DFT results

formula	symmetry	functional	remark	result
K2NaP	No. 186	DFT (LDA)	-	maximum phonon frequency at Γ (simulation cell) 218.7 cm⁻¹
Eu2CuAu3Ge4	C222	SevenNet-l3i5 (machine-learned potential)	-	maximum phonon frequency at Γ (simulation cell) 193.8 cm⁻¹; ΔH_mix relative to EuCu2Ge2 (I4/mmm) and EuAu2Ge2 (I4/mmm) -1.583 meV/atom
Rb2ZrBr3Cl3	No. 42	SevenNet-0 (machine-learned potential)	-	maximum phonon frequency at Γ (simulation cell) 287.3 cm⁻¹
LaBi2Sc3O9	No. 8	SevenNet-0+D3(BJ) (machine-learned potential)	-	maximum phonon frequency at Γ (simulation cell) 607.8 cm⁻¹
SrCa3Ge2O8	No. 38	MACE-MPA-0 (machine-learned potential)	-	maximum phonon frequency at Γ (simulation cell) 762.2 cm⁻¹; ΔH_mix relative to Ca2GeO4 (I4/mmm) and Sr2GeO4 (I4/mmm) 9.743 meV/atom
Mg4Zr4PdAu3In4	P-43m	PET-OMat-S (machine-learned potential)	-	maximum phonon frequency at Γ (simulation cell) 234.5 cm⁻¹; ΔH_mix relative to MgZrPdIn (F-43m) and MgZrAuIn (F-43m) -3.440 meV/atom
Ag2BiSbO2S2	Imma	SevenNet-l3i5+D3(BJ) (machine-learned potential)	-	maximum phonon frequency at Γ (simulation cell) 485.6 cm⁻¹
BaSr2Pb2Nb4O15	No. 156	MACE-MPA-0 (machine-learned potential)	-	maximum phonon frequency at Γ (simulation cell) 816.8 cm⁻¹
Rh2AgAuP4O16	No. 12	MACE-MPA-0 (machine-learned potential)	-	maximum phonon frequency at Γ (simulation cell) 960.9 cm⁻¹
BaSrTiMnSe6	P3m1	PET-OMat-S (machine-learned potential)	-	maximum phonon frequency at Γ (simulation cell) 279.4 cm⁻¹
Ti2W2Co3PtSi8	No. 12	PET-OMat-S (machine-learned potential)	-	maximum phonon frequency at Γ (simulation cell) 433.2 cm⁻¹
Pt2Ni2Cu3Ru	No. 107	DFT (r2SCAN)	doubtful	maximum phonon frequency at Γ (simulation cell) 249.1 cm⁻¹; ΔH_mix relative to PtNiCu2 (P4mm) and PtNiRu2 (P4mm) 109.4 meV/atom
NaSrBO3	No. 12	DFT-PBEsol	-	maximum phonon frequency at Γ (simulation cell) 1253 cm⁻¹
Ca2AuAsO6	No. 12	MACE-MPA-0 (machine-learned potential)	-	maximum phonon frequency at Γ (simulation cell) 664.3 cm⁻¹
Li3Ce2C4O12F	No. 194	SevenNet-0 (machine-learned potential)	-	maximum phonon frequency at Γ (simulation cell) 1447 cm⁻¹
LaPtAu3	No. 44	PET-MAD-S 1.6 (machine-learned potential)	-	maximum phonon frequency at Γ (simulation cell) 178.8 cm⁻¹
MnSc2FeO6	No. 148	CHGNet 0.3.0 (machine-learned potential)	not the ground state	maximum phonon frequency at Γ (simulation cell) 487.4 cm⁻¹
W2Nb2V3CrC6	No. 6	MACE-MPA-0 (machine-learned potential)	-	maximum phonon frequency at Γ (simulation cell) 601.8 cm⁻¹; ΔH_mix relative to WNbV2C3 (R3m) and WNbCr2C3 (R3m) -9.766 meV/atom
K3P	P63/mmc	DFT-PBEsol	-	maximum phonon frequency at Γ (simulation cell) 171.2 cm⁻¹
Sr3RuSb2O6	No. 164	MACE-MPA-0 (machine-learned potential)	-	maximum phonon frequency at Γ (simulation cell) 472.0 cm⁻¹
SrZnO2	No. 63	rigid-ion Morse (force field)	-	maximum phonon frequency at Γ (simulation cell) 749.4 cm⁻¹
Rb2SnBr5Cl	No. 107	PET-OMat-S+D3(BJ) (machine-learned potential)	-	maximum phonon frequency at Γ (simulation cell) 267.7 cm⁻¹; ΔH_mix relative to Rb2SnBr6 (Fm-3m) and Rb2SnCl6 (Fm-3m) 2.691 meV/atom
BaSrB2F10	No. 44	PET-MAD-S 1.6 (machine-learned potential)	-	maximum phonon frequency at Γ (simulation cell) 1109 cm⁻¹
Zr4Ag3Pd5Sn4	P-43m	MACE-MPA-0 (machine-learned potential)	-	maximum phonon frequency at Γ (simulation cell) 191.2 cm⁻¹